formula & system & method & remark & result \\
\hline
C on the O sublattice in amorphous HfO2/amorphous SiO2 between TiN(001) electrodes with 1.7 excess O per square nanometre & in the electrode's outer plane at interface 2 (with the amorphous SiO2), at a site bonded to 1 Si + 1 Ti, 8.6×10¹³ per cm² & LAK & one site in one model; the defect moves or rebonds away from this site & Bader charge of the C atom -0.98 e \\
saturated AlN(10-10) with one Al–NH2 bond per topmost Al and one N–H bond per topmost N & band of the bend of NH bonded to three Al (mixed with the Mo-O stretch of O bonded to Mo; the lower in wavenumber of 2 such; one mode per cell) at the reacting site after the step N-H* + MoO2Cl2 → N-MoO2Cl* + HCl, lateral cell size 0.9 nm² & PBEsol & not checked against measurements; the product may have lower forms; rough, from few k-points & infrared intensity (per cell, summed over both in-plane directions) 170 km/mol \\
NH2/OH/NH-terminated a-Si2N2O (1.7, 3.4 and 3.4 groups/nm², respectively) & etch step (*N)(*O)2Si(OH) + H2O(g) + H2O(g) → (*O)2Si(OH)2 + *NH + H2O(g) (H2O breaking the Si-N back bond, with a second H2O as the proton's relay), reaction site: Si, initial bonds to O: 1.62, 1.63 and 1.63 Å, to N: 1.71 Å, bond broken: 1.71 Å, cell area: 1.18 nm² & rev-vdW-DF2//r2SCAN+rVV10 & r2SCAN+rVV10 missed its lab check on barriers; a higher saddle may lie on the way; a lower path may exist; its edge-sharing tetrahedra may be unusually reactive; one patch of a glass that a learned potential made; one site of one small amorphous model; the surface is metastable, as it has a lower form & activation barrier (from the adsorbed state) 1.82 eV; transition-state energy (relative to the separated reactants) 0.33 eV; reverse barrier (from the adsorbed products) 1.19 eV \\
antiparallel CdCl2/SnSe2 heterobilayer (CdCl2 on top) at the midpoint between the AbC AcB and AbC BaC stackings & bottom-up stacking notation, uppercase anions, strained into a commensurate 1×1 cell & r2SCAN+rVV10 & not checked against measurements & energy relative to AbC AcB stacking 14.18 meV per unit cell; interlayer spacing between the facing atomic planes 3.247 Å; electrostatic potential step (vacuum above minus below) 59.6 mV \\
baddeleyite-type HfO2 & Hf-site W complexed with Hf-site Ca, charge -1, spin 1/2, about C1 symmetry, nucleus: O with 1 W at 1.94 Å and 2 Hf at 2.14 to 2.16 Å, 1.94 Å from the atom with the most spin & r2SCAN on HSE06 geometries & - & quadrupole coupling eQVzz/h of ¹⁷O -2.49 MHz; net spin on the atom (in its Voronoi cell) 0.031 electrons \\
interstitial O near the interface of amorphous Al2O3 on amorphous In3GaZn2O8 & 5.6 Å into the amorphous Al2O3 from interface 1, bonded to 1 Al + 1 O at charge 0, bonded to 3 Al at charge -2, Fermi level at the VBM of amorphous In3GaZn2O8, against O2 molecules & r2SCAN & one site in one model; the defect moves or rebonds away from this site; its depth differs with its charge; not checked against measurements & formation energy (charge -1) 1.94 eV \\
amorphous In-Ga-Zn oxide (In:Ga:Zn = 4:1:1) & In atom (bonded to 6 O; 3.97 Å from the defect) at an O vacancy with one H 4.2 Å away (charge -1; as H on metal; the missing O was bonded to 1 In and 2 Ga; the metals nearest to the vacant site are Zn at 1.7 Å, In at 1.8 Å, In at 2.3 Å, In at 2.4 Å and Ga at 3.5 Å) & r2SCAN & such values missed their lab check, which had only other elements; a learned potential made the glass; metals trap two of the electrons, and in HSE06 such forms are almost never as stable as charge +1 & quadrupole coupling C_Q of ¹¹⁵In -179 MHz; field-gradient asymmetry η 0.88 \\
In-Ga-Zn oxide (amorphous, 2:1:2 metal atomic ratio) & In atom (with a share of the trapped electrons; neighbours O at 2.11, 2.13, 2.14 and 2.39 Å; nearest metal Ga at 3.00 Å; 1.9 Å from the defect) at an O vacancy (charge 0; the missing O was bonded to 2 In and 2 Ga; nearest metals In at 1.9 Å, Ga at 2.1 Å, Ga at 2.2 Å, In at 2.4 Å and Zn at 2.9 Å) & r2SCAN & such values missed their lab check, which had only other elements; a learned potential made the glass; it may ionize in a larger cell & quadrupole coupling C_Q of ¹¹⁵In -72 MHz; field-gradient asymmetry η 0.32 \\
perovskite-type BaZrO3 co-doped on the Zr sublattice with 1 Mg and 2 Nb per 8 formula units & most favorable arrangement found, cell and ions relaxed, space group P4/m, referred to pseudo-cubic axes a ≤ b ≤ c & PBEsol on r2SCAN+rVV10 geometries & not checked against measurements; its symmetry isn't settled & mean Born effective charge of O along a -2.91 e; mean Born effective charge of O along b -2.90 e; mean Born effective charge of O along c -2.90 e \\
the reactant complex of the gas-phase oxidative addition CoH(PF3)3 + SiH2Cl2 → CoH2(SiHCl2)(PF3)3 & singlet & ωB97X-D3(BJ) & - & Si-H distance (bond that the reaction breaks) 1.47 Å; Si-H Mayer bond order (bond that the reaction breaks) 0.95; Co-Si distance (bond that the reaction forms) 3.41 Å; Co-Si Mayer bond order (bond that the reaction forms) 0.05; Co-H distance (bond that the reaction forms) 3.54 Å; Co-H Mayer bond order (bond that the reaction forms) 0.00 \\
distorted form of the adsorbate-free c-TaN(100) surface & surface Ta atom (bonded to 5 N, and to I of the adsorbate; 0.5 Å below the adsorbate-free surface's top heavy atom; one of 4 alike) beside intact adsorbed HfI4, θ = 0.65 nm⁻² & RPBE ΔSCF on r2SCAN+rVV10 geometries & its lab check passed, but had no case like this; the thin slab distorts; the surface is metastable, as it has a lower form; the slab is probably too thin, so it may be 0.4 eV off; its calibration, in a metal, may not carry over & core-level Ta 4f7/2 binding energy (from the Fermi level, calibrated to one measured line) 23.70 eV \\
In-Ga-Zn oxide (amorphous, 5:1:3 metal atomic ratio) & nearest metal to an H on metal at an O vacancy holding one H (charge +1) & r2SCAN ΔSCF & not checked against measurements; a learned potential made the glass; some sites include a lasting rearrangement of the glass & scatter (1σ) of the core-level Zn 2p binding-energy shift (over 6 sites where that is Zn) 0.19 eV \\